DFT results

crystal  space group  case  theory  remark  result
SiMe3(NMe2) adsorbed on Si(100)-(2×1), with one Br on each dimer atom  -  coverage 0.85 per nm², intact  rev-vdW-DF2//r2SCAN+rVV10  not checked against measurements  adsorption energy E$_{ads}$ (negative = exothermic) -0.51 eV
alpha-Al2O3  R-3c  C on Al's site next to Ge on Al's site, charge -1, spin 1/2, about C3 symmetry, nucleus: Al with 6 O at 1.84 to 1.98 Å, 3.1 Å from the atom with the most spin, mean of 3 alike  PBEsol on HSE06 geometries  this charge is never the stable one  e²qQ/h of ²⁷Al 3.85 MHz; Voronoi spin population of the atom 0.002 electrons
Be/Sn co-doped rocksalt AlN with 8.33% Be and 8.33% Sn on the cation sites  -  stress-free, one quasi-random Al40Be4Sn4N48 cell  r2SCAN meta-GGA  not checked against measurements  cell length a 4.091 Å
α-bismuth selenide  -  fluorine substituting for selenium (F$_{\mathrm{Se}}$), on the 6c site with 3 Bi neighbours at a mean 2.85 Å, with the pure elements as reservoirs  HSE06 hybrid DFT  not checked against measurements  defect formation energy E^f for a mid-gap Fermi level -2.28 eV; most stable charge state with the Fermi level at midgap 1 e; formation energy (charge +1, Fermi level at VBM) -2.70 eV
6-atom In cluster on the bare GaAs(110) surface  -  lowest form found, unreacted with the surface  r2SCAN+rVV10  this method missed its lab check; a larger cell may hold a lower, longer shape; the program warned about an electronic state; the flat form isn't level  detachment energy of one atom to an isolated adatom 0.68 eV
cubic dysprosium oxide  -  calcium substituting for dysprosium (Ca$_{\mathrm{Dy}}$), on the 8a site with 6 O neighbours at a mean 2.28 Å, in the growth that favours it most, with chemical potentials relative to the elements of -5.31 eV for Ca and -7.83 eV for Dy  r2SCAN with HSE06 band edges  the guest's 4f shell is frozen; not checked against measurements  formation energy (charge +1, Fermi level at VBM) 1.19 eV; defect formation energy E^f for a mid-gap Fermi level -0.18 eV
interstitial H in amorphous In-Al-Zn oxide (In:Al:Zn = 3:1:2)  -  154-atom sample no. 2, Fermi level at the conduction band minimum, against ½H2  DD-PBE0  a learned potential made the glass; the activation energy is too high, to judge by measurements on In-Ga-Zn oxides  formation energy of the most stable site plus percolation barrier for migration, charge +1 0.62 eV
diamond-cubic Ge  Fd-3m  C on Ge's site next to interstitial O, at the measured lattice, charge 0, Cs symmetry, local vibrational mode: the highest of 5, an asymmetric Ge-O-Ge stretch  RPBE  -  harmonic vibrational frequency (64-site supercell, single k-point) 813 cm^-1
elementary step MoO$_2$I* + * → MoOI* + O* on Mo$_5$Si$_3$(110) with Si termination  -  -  optB88-vdW//rev-vdW-DF2  the same calculation in rev-vdW-DF2 missed its lab check; the saddle has no imaginary mode on a rigid slab  energy barrier for the surface reaction from the adsorbed initial state 0.45 eV
oxidation of Ga(OH)$_2$(H$_2$O)-PH$_2$ (cluster representation of GaP) at its Ga–P bond by the aqueous H$_2$O$_2$/H$_3$O⁺ system  -  3 further explicit waters, etchant at 1 mol/L, its parts already together, multistep oxidation  ωB97M-V/C-PCM//B3LYP-D4  this method missed its lab check; probably too high, as this functional overestimates saddles with a long O-O bond; includes the metal's uptake of water; the metal may hold too few waters  Gibbs free energy of TS3 relative to separated reactants, P-O formation with Ga-P and O-O cleavage and H transfer, at 25 °C 50.2 kJ/mol
additional sodium atom in the amorphous ZrB$_2$ matrix  -  relaxed from the largest voids, mean over sites  RPBE on r2SCAN geometries  not checked against measurements; a learned potential made the glass  E$_{sol}$ (ref. bulk Na) 2.27 eV
ligand redistribution SiH$_2$I$_2$(g) + In(CH$_3$)$_3$(g) → SiHI$_2$CH$_3$(g) + InH(CH$_3$)$_2$(g)  -  -  PW6B95-D3(BJ)//ωB97X-D3(BJ)  not checked against measurements; part of the path wasn't followed, so the barrier may be higher  298 K enthalpy of the transition structure on the singlet PES relative to infinitely separated reactants 64.2 kJ/mol
zinc-blende ZnS(110) with 1 ML of H$_2$S (one per surface Zn), one-third dissociated into SH and H  -  band of the S-H stretch of hydrogen-bonded SH2 bonded to Zn (the lower in wavenumber of 2 such; one mode per cell) at the reacting site after the step S-H* + SiMe3(NMe2) → S-SiMe3* + HNMe2, 1.2 nm² cell  DFT (PBEsol)  the product may have lower forms  harmonic frequency 1244 cm^-1
a-Ga-Zn-O (cation ratio Ga:Zn = 1:2)  -  Zn atom (bonded to 4 O; 3.60 Å from the defect) at interstitial H (charge +1; as a hydroxyl; nearest metals Zn at 2.4 Å, Ga at 2.4 Å, Zn at 2.5 Å, Zn at 2.7 Å and Ga at 2.9 Å)  r2SCAN meta-GGA  such values missed their lab check; a learned potential made the glass  ⁶⁷Zn quadrupole coupling constant (C_Q) 24.5 MHz; asymmetry parameter of the nuclear quadrupole interaction 0.31
($\bar{1}$11) face of β-ZrF$_4$  -  ligand transfer F* + AlCl2(CH3) → Cl* + AlFCl(CH3), which hands Cl to a top Zr atom (originally bonded to 6 F), 1.80 nm² cell  r2SCAN+rVV10  -  chlorine-zirconium distance in the transition-state geometry, for the bond that forms 2.53 Å; aluminum-fluorine distance in the transition-state geometry, for the bond that forms 1.80 Å; r(Al-Cl) at the TS, bond broken 2.47 Å; r(F-Zr) at the TS, bond broken 2.12 Å; lower bound on ν‡, the imaginary frequency at the saddle point 83 cm^-1
InF3(01-12)  -  ligand transfer F* + B(CH3)3 → CH3* + BF(CH3)2, which hands CH3 to a top In atom (originally bonded to 6 F), 1.17 nm² cell  rev-vdW-DF2//r2SCAN+rVV10  not checked against measurements  reactant adsorption energy before reaction (negative means binding) -0.34 eV; reaction energy from the separated reactants to the separated products -0.23 eV; energy of the adsorbed products relative to the separated reactants, before desorption -0.81 eV; E$_{des}$(product) 0.58 eV
3C-silicon carbide  -  iron substituting for silicon (Fe$_{\mathrm{Si}}$), 3C polytype, charge +2, spin 1, about Td symmetry, nucleus: C with 4 Si at 1.88 to 1.90 Å, 4.74 Å from the atom with the most spin, mean of 12 alike  HSE06 hybrid DFT  may be spin-contaminated  A(¹³C) principal value (smallest in magnitude) 0.89 MHz; intermediate-magnitude principal value of the ¹³C hyperfine tensor 0.98 MHz; largest-magnitude principal component of the carbon-13 HFC tensor -1.47 MHz; core polarisation term of the ¹³C isotropic HFCC 1.20 MHz
C$_2$H$_4$/GaN(10$\bar{1}$0) adsorption system with a bare substrate  -  coverage 1.01 per nm², intact  r2SCAN+rVV10  -  total Bader charge summed over the adsorbate atoms, net of nuclear charge -0.07 e; ΔE$_{vac}$ on adsorption -0.18 eV
cubic scandium oxide  -  vacancy-assisted diffusion of substitutional iron on scandium sites, path: the lowest for long-range travel, charge -3  HSE06 hybrid DFT  a rival form or path lies close; the supercell may bias an open shell's anisotropy; not checked against measurements  lowest principal value of the elastic dipole difference, saddle point minus orientation-averaged ground state (positive = expansive) -8.9 eV; intermediate principal value of the saddle-point elastic dipole tensor relative to the orientation-averaged ground state (positive = expansive) -1.4 eV; maximum eigenvalue of the elastic dipole difference P$_{saddle}$ − ⟨P$_{gs}$⟩, with ⟨ ⟩ the average over orientations (positive = expansive) 5.4 eV
an N vacancy with added O near the interface of Si3N4 on the polar faces of Al0.25Ga0.75N  -  1.4 Å into the Al0.25Ga0.75N from interface 1, the metal face, (0001), of Al0.25Ga0.75N against Si3N4  HSE06 hybrid DFT  one site in one model; not checked against measurements  energy gain on capture of a free O atom (positive if bound) without change of the charge state +1 7.77 eV; energy gain on capture of a free O atom (positive if bound) without change of the charge state -1 6.45 eV; energy gain upon attaching an isolated oxygen atom with the electron chemical potential at the VBM of Al$_{0.25}$Ga$_{0.75}$N 6.47 eV; binding energy relative to an isolated O atom with the Fermi level at midgap of Al$_{0.25}$Ga$_{0.75}$N (positive = bound) 7.77 eV; binding energy relative to an isolated O atom with the Fermi level at the conduction band minimum of Al$_{0.25}$Ga$_{0.75}$N (positive = bound) 7.07 eV
decomposition of surface-bound RuF₅ to surface-bound RuF₄ and F on Ru(0001) with 7.9 coadsorbed CO per nm²  -  1.02 nm² cell  rev-vdW-DF2  this method missed its lab check on clean surfaces' barriers  energy barrier for the surface reaction from the adsorbed initial state 0.21 eV; transition-state energy relative to the gas-phase reactant -3.38 eV; transition-state destabilization relative to the clean surface, both energies referenced to the gas (positive = less stable) 0.76 eV
one additional C atom incorporated in an amorphous W$_{36}$Si$_{14}$N$_{50}$ matrix  -  in one cell, at the most stable site, with nearby atoms Si 1.83, W 2.09, W 2.15, W 2.31 Å away, without zero-point energy  r2SCAN meta-GGA  not checked against measurements; the glass itself settled at a site, which makes this unsure; a most stable site has a host atom moved to another place, and a lower one may have been missed; a learned potential made the glass  E$_s$ at the most stable site per atom (diamond reference) -0.17 eV
Al(C$_2$H$_5$)$_3$(ads) on (Al,Co)-terminated CoAl(110) with CO(ads) already present at 4.4 nm⁻²  -  0.91 nm² cell  RPBE//rev-vdW-DF2  the same calculation in rev-vdW-DF2 missed its lab check on clean surfaces; a bond is so stretched that an adsorbate may be little more than its pieces; a pose with a barely broken bond is lower; an adsorbed state may be short-lived; it may split as it lands  E$_{ads}$ (negative if bound) 0.69 eV; change in adsorption energy relative to the clean surface (positive = weaker binding) 0.94 eV
(0001) surface of β-Si$_3$N$_4$ covered with NH$_2$ (6.0 nm⁻²) and NH (6.0 nm⁻²)  -  reaction N-H* + N-Sn(NMe2)3* → (N)2Sn(NMe2)2* + HNMe2 (later ligand exchange; following N-H* + Sn(NMe2)4 → N-Sn(NMe2)3* + HNMe2; the grafted Sn is bonded to one NH of the surface), 1.50 nm² cell  RPBE//r2SCAN+rVV10  not checked against measurements; may be largely strain  reaction energy to the separated products -0.16 eV; ΔE$_{rxn}$ to the adsorbed products, prior to product desorption 0.26 eV; ΔE$_{des}$ (gaseous product) -0.41 eV
bare (110)-oriented Mo  -  band of the rock of CH3 bonded to Si (mixed with the rock of CH3 bonded to Mo and Si; the lower in wavenumber of 2 such; one mode per cell) at the reacting site after the step SiMe3(NMe2) → SiMe3* + NMe2*, 1.1 nm² cell  r2SCAN+rVV10  not checked against measurements; the product may have lower forms  surface-normal component of the infrared intensity per cell 0.8 km/mol
a-In-Zn-O (cation ratio In:Zn = 1:3)  -  O atom (bonded to 4 Zn at 1.92 to 2.02 Å), defect-free, quenched sample 6  r2SCAN meta-GGA  such values missed their lab check; a learned potential made the glass; the sign means little, as η is near 1  electric quadrupole coupling constant C_Q of the O-17 nucleus -2.72 MHz; asymmetry parameter of the nuclear quadrupole interaction 0.91
(101) surface of α-cristobalite SiO$_2$ with 4.9 Q³ silanols per nm²  -  reaction O-H* + SnEt4 → O-SnEt3* + C2H6 (first ligand exchange), 1.63 nm² cell  HSE06-D3(BJ)//r2SCAN+rVV10  not checked against measurements  E$_{ads}$ before reaction (negative = bound) -0.77 eV; reaction energy from separated reactants to separated products -1.47 eV; energy of reaction ΔE$_r$ at the most favourable site studied (reactants and products both separated) -1.52 eV; energy of reaction with all products still adsorbed, relative to the isolated reactants -1.81 eV; ΔE$_{des}$ (gaseous product) 0.33 eV
F on N's site with added H near the interface of Al2O3 on GaN(0001)  -  0.4 Å into the GaN from interface 1, the Ga face, (0001), of GaN against Al2O3  r2SCAN meta-GGA  one site in one model; not checked against measurements  passivation reaction energy relative to H$_2$ molecules, with the Fermi level at GaN midgap (negative if exothermic) 0.16 eV
hexagonal lanthanum oxide  #164  zirconium substituting for lanthanum (Zr$_{\mathrm{La}}$), charge 0, spin 1/2, about Cs symmetry, nucleus: La with 7 O at 2.37 to 2.95 Å, 3.57 Å from the atom with the most spin, mean of 2 alike  DD-PBE0 on HSE06 geometries  this charge is never the stable one  Voronoi spin population of the atom 0.066 electrons
wurtzite AlN  P63mc  Os on Al's site, charge 0, spin 1/2, about Cs symmetry, nucleus: Os with 4 N at 2.00 to 2.14 Å, part of the defect and with the most spin  DD-PBE0 on HSE06 geometries  transition-metal guests' couplings missed their lab check; much of the isotropic part may be the PAW potential's error; the PAW potential made test molecules' isotropic parts too large; the orbital term is left out, and may be large; the isotropic part lacks core polarization  isotropic hyperfine interaction constant for the osmium-189 nucleus -172 MHz
CH3C adsorbed on Al-terminated D023-ZrAl3(110)  -  -  rev-vdW-DF2  -  q$_{Bader}$(ads) -1.79 e; ΔWF on adsorption, 1.47 nm² per adsorbate -0.03 eV; highest harmonic wavenumber of the adsorbate 2952 cm^-1
quartz-type germanium dioxide  -  hafnium–hafnium defect pair (Hf$_{\mathrm{Ge}}$–Hf$_{\mathrm{Ge}}$), charge +1, spin 1/2, about C1 symmetry, nucleus: Hf with 4 O at 1.91 to 2.09 Å, part of the defect, 2.09 Å from the atom with the most spin  r2SCAN on HSE06 geometries  a lower, rearranged state exists; the isotropic part lacks core polarization  ¹⁷⁷Hf isotropic hyperfine parameter a$_{iso}$ -24.6 MHz; ¹⁷⁷Hf anisotropic hyperfine parameter b (A∥ = a + 2b) 4.05 MHz